DFT results

As2Ge2Te5 in P-3m1, neutral Te vacancy defect (VTe) (next to 3 As), supercell size: 36 atoms; PBE0 (remark: doubtful); total spin moment per cell 2 μB